Q: What does optB88-vdW give for ordered InTe0.5Se0.5 (Cm) (+3% uniaxial strain along [010]) (remark: doubtful: it relaxed to a cell whose proportions differ from the given one's by over 8%)?
A: The minimum optical phonon frequency ω_min at the Γ point (imaginary modes negative) is 46.24 1/cm.

Task: estimate the DFT-PBEsol result for Ag8CuNi (Cmmm).
Answer: minimum optical phonon frequency ω_min at the Γ point (imaginary modes negative) 73.52 1/cm

Task: estimate the DFT-PBEsol result for O2 Sc1 Sn1 (R-3m).
Answer: minimum optical phonon frequency ω_min at the Γ point (imaginary modes negative) 61.52 1/cm, ρph(300 K) in the ab plane 7.735 μΩ cm, ρph(300 K) along c 300.9 μΩ cm, electron-phonon mass enhancement parameter λ 0.459 and electron mean free path (EMFP) at room temperature 17.61 nm

Q: What does DFT-PBEsol give for Cl4 K1 Na1 Tl2 (P2/m) (on the lattice of KNaTl2Br4)?
A: The minimum optical phonon frequency ω_min at the Γ point (imaginary modes negative) is -35.53 1/cm, the ε∞ (isotropic average) is 3.103 and the long-wavelength refractive index n∞ averaged over polarisation directions is 1.762.

Q: What does PET-MAD-S 1.6 (machine-learned potential) give for CdHgZnSe3 (P3m1)?
A: The minimum optical phonon frequency ω_min at the Γ point (imaginary modes negative) is 23.85 1/cm, the κl,avg (300 K) is 0.948 W/mK, the κ_lat ⊥ c at room temperature is 1.164 W/mK, the c-axis phonon thermal conductivity κph at room temperature is 0.516 W/mK and the average lattice thermal conductivity of the isotopically pure crystal at room temperature is 0.956 W/mK.

Q: What does PET-OMAD-S (machine-learned potential) give for As4 Ge2 Hg1 Mg1 (I-4) (-1.2% uniaxial strain along [001])?
A: The minimum optical phonon frequency ω_min at the Γ point (imaginary modes negative) is 31.43 1/cm.

Task: estimate the DFT-PBEsol result for ordered Zr0.75Ti0.25O2 (P-43m) (-1.6% biaxial strain in the (001) plane).
Answer: minimum optical phonon frequency ω_min at the Γ point (imaginary modes negative) 140.0 1/cm, ε∞ (isotropic average) 5.850, long-wavelength refractive index n∞ averaged over polarisation directions 2.419 and signed birefringence (nε − nω) -0.005

Task: estimate the DFT-PBEsol result for anti-ThCr2Si2-type La2BiO2 (+1.12% shear strain between [001] and [100]).
Answer: minimum optical phonon frequency ω_min at the Γ point (imaginary modes negative) 61.30 1/cm